Calculated properties

Within r²SCAN+U, the trigonal Cr2Ge2Ni2O9(0001) surface in #165 (remark: may be polar) is found to have a surface energy of 1.48 J/m2.
Within r²SCAN+rVV10, the tetragonal ordered In0.2Al0.8P(312) surface in #82 is found to have a surface energy of 1.10 J/m2.
The (102) surface of Rb3Zn4As4Br in Amm2 was studied in DFT (r2SCAN) (remark: perhaps lowered by a distortion), where its surface energy equals 0.30 J/m2.
Within DFT (PBEsol), the cubic Al2Co(111) surface in #225 (treated as non-magnetic) is found to have a surface energy of 1.59 J/m2.
the rhombohedral AlBr6Sc(10-17) surface in #146 was studied in r²SCAN+rVV10, where its surface energy equals 0.21 J/m2.
The (110) surface of ZnIn2HfN4 in Pmn21 was studied in r²SCAN+rVV10, where its surface energy equals 1.56 J/m2.
Within r²SCAN+rVV10, the tetragonal Cl5InSn2(111) surface in #140 is found to have a surface energy of 0.24 J/m2.
Within DFT (r2SCAN), the monoclinic Ba2ClF7Zn2(001) surface in #11 is found to have a surface energy of 0.49 J/m2.
Within DFT (r2SCAN), the rhombohedral PtTe2Y2(0001) surface in #166 is found to have a surface energy of 0.04 J/m2.
Within DFT (r2SCAN), the rock-salt GeSe(210) surface in #225 (remark: perhaps lowered by a distortion) is found to have a surface energy of 0.19 J/m2.
the orthorhombic As3AuGaLi3Zn(111) surface in #20 was studied in DFT (r2SCAN), where its surface energy equals 0.50 J/m2.
Within DFT (r2SCAN), the (100) surface of MgBeGeSiN4 in Pc is found to have a surface energy of 2.12 J/m2.
Within DFT (r2SCAN), the (10-11) surface of AlGe2Si2As in P3m1 (remark: may be polar) is found to have a surface energy of 1.22 J/m2.
Within r²SCAN+U, the rhombohedral Mo2O3(10-17) surface in #167 is found to have a surface energy of 1.87 J/m2.
The (100) surface of BaPtSi3 in I4mm was studied in DFT (r2SCAN), where its surface energy equals 0.85 J/m2.
The (100) surface of Sc4Ru2ZnAl in P4/mmm was studied in DFT (r2SCAN), where its surface energy equals 1.58 J/m2.